Crystal; Space group; Method; Theoretical direct gap Eg^dir [eV]
NaMgCd3P3; #8; hybrid DFT (HSE06); 1.01
Sr3As11P3; #4; hybrid DFT (HSE06); 1.86